Calculated properties

crystal  functional  remark  result  experiment
In0.5Ga0.5P/In0.375Al0.625As0.5P0.5 on GaAs(001)  HSE06+SOC  -  ΔE_c (In0.375Al0.625As0.5P0.5 relative to In0.5Ga0.5P) 0.0532 eV; ΔE_v (In0.5Ga0.5P relative to In0.375Al0.625As0.5P0.5) 0.00787 eV; calculated band gap E_g of In0.5Ga0.5P 1.94 eV; calculated band gap E_g of In0.375Al0.625As0.5P0.5 2.00 eV  -
MgSe/ZnSe0.5Te0.5 on InP(110)  HSE06+SOC  -  ΔE_c (ZnSe0.5Te0.5 relative to MgSe) -0.212 eV; ΔE_v (MgSe relative to ZnSe0.5Te0.5) -1.41 eV; calculated band gap E_g of MgSe 3.53 eV; calculated band gap E_g of ZnSe0.5Te0.5 1.91 eV  -
InAs0.875P0.125/InAs0.5P0.5 on InP(001)  HSE06+SOC  -  ΔE_c (InAs0.5P0.5 relative to InAs0.875P0.125) 0.177 eV; ΔE_v (InAs0.875P0.125 relative to InAs0.5P0.5) 0.210 eV; calculated band gap E_g of InAs0.875P0.125 0.447 eV; calculated band gap E_g of InAs0.5P0.5 0.834 eV  -
gallium arsenide/In0.125Al0.875As0.75P0.25 on a (001) GaAs substrate  HSE06+SOC  -  ΔE_c (In0.125Al0.875As0.75P0.25 relative to GaAs) 0.106 eV; ΔE_v (GaAs relative to In0.125Al0.875As0.75P0.25) 0.533 eV; calculated band gap E_g of GaAs 1.30 eV; calculated band gap E_g of In0.125Al0.875As0.75P0.25 1.94 eV  -
Ca0.5Pb0.5Zr0.5Sn0.5O3/strontium hafnate on a (001) SrHfO3 substrate  a dielectric-dependent hybrid+SOC  this method failed a lab check: barrier for electrons  ΔE_c (SrHfO3 relative to Ca0.5Pb0.5Zr0.5Sn0.5O3) 0.751 eV  -
NaTa0.75Nb0.25O3/SrSn0.25Ti0.75O3 on a (001) SrTiO3 substrate  a dielectric-dependent hybrid+SOC  this method failed a lab check: barrier for electrons  ΔE_c (SrSn0.25Ti0.75O3 relative to NaTa0.75Nb0.25O3) -0.0232 eV  -
cadmium selenide/magnesium telluride on a (001) Zn0.5625Cd0.4375Te substrate  HSE06+SOC  -  ΔE_c (MgTe relative to CdSe) 1.81 eV; ΔE_v (CdSe relative to MgTe) -0.0667 eV; calculated band gap E_g of CdSe 1.27 eV; calculated band gap E_g of MgTe 3.01 eV  -
Zn0.125Cd0.875Te/Hg0.3125Mg0.6875Te on Zn0.25Cd0.75Te(001)  HSE06+SOC  -  ΔE_c (Hg0.3125Mg0.6875Te relative to Zn0.125Cd0.875Te) 0.0747 eV; ΔE_v (Zn0.125Cd0.875Te relative to Hg0.3125Mg0.6875Te) 0.259 eV; calculated band gap E_g of Zn0.125Cd0.875Te 1.30 eV; calculated band gap E_g of Hg0.3125Mg0.6875Te 1.64 eV  -
aluminum nitride/gallium nitride on a (0001) Al0.5Ga0.5N substrate  HSE06+SOC  -  ΔE_c (GaN relative to AlN) -1.38 eV; calculated band gap E_g of AlN 5.36 eV; calculated band gap E_g of GaN 3.29 eV  the interface of AlN with GaN (zincblende): conduction band offset 1.4 eV (in size, at Gamma point)
strontium zirconate/potassium tantalate on a (001) KNbO3 substrate  a dielectric-dependent hybrid+SOC  this method failed a lab check: barrier for electrons  ΔE_c (KTaO3 relative to SrZrO3) -1.91 eV  -
barium titanate/K0.5Ag0.5Nb0.25Sb0.75O3 on a (001) BaTiO3 substrate  a dielectric-dependent hybrid+SOC  this method failed a lab check: barrier for electrons  ΔE_c (K0.5Ag0.5Nb0.25Sb0.75O3 relative to BaTiO3) -0.653 eV  -
indium arsenide/In0.1875Al0.8125Sb on a (001) InAs substrate  HSE06+SOC  -  ΔE_c (In0.1875Al0.8125Sb relative to InAs) 1.35 eV; ΔE_v (InAs relative to In0.1875Al0.8125Sb) -0.376 eV; calculated band gap E_g of InAs 0.300 eV; calculated band gap E_g of In0.1875Al0.8125Sb 1.27 eV  -
PbHf0.25Sn0.75O3/BaSn0.5Ge0.5O3 on a (001) PbHf0.25Sn0.75O3 substrate  a dielectric-dependent hybrid+SOC  this method failed a lab check: barrier for electrons  ΔE_c (BaSn0.5Ge0.5O3 relative to PbHf0.25Sn0.75O3) -2.70 eV  -
MgS0.75Te0.25/Hg0.25Mg0.75Se on a (001) InP substrate  HSE06+SOC  -  ΔE_c (Hg0.25Mg0.75Se relative to MgS0.75Te0.25) -1.01 eV; ΔE_v (MgS0.75Te0.25 relative to Hg0.25Mg0.75Se) 0.0888 eV; calculated band gap E_g of MgS0.75Te0.25 3.09 eV; calculated band gap E_g of Hg0.25Mg0.75Se 2.16 eV  -
Al0.3125Ga0.6875As0.0625Sb0.9375/indium arsenide on a (110) GaSb substrate  HSE06+SOC  -  ΔE_c (InAs relative to Al0.3125Ga0.6875As0.0625Sb0.9375) -1.13 eV; ΔE_v (Al0.3125Ga0.6875As0.0625Sb0.9375 relative to InAs) 0.448 eV; calculated band gap E_g of Al0.3125Ga0.6875As0.0625Sb0.9375 0.939 eV; calculated band gap E_g of InAs 0.253 eV  -
Si0.78125Ge0.21875/germanium on a (110) Si0.875Sn0.125 substrate  HSE06+SOC  -  ΔE_c (Ge relative to Si0.78125Ge0.21875) 0.289 eV; ΔE_v (Si0.78125Ge0.21875 relative to Ge) -0.637 eV; calculated band gap E_g of Si0.78125Ge0.21875 0.950 eV; calculated band gap E_g of Ge 0.602 eV  -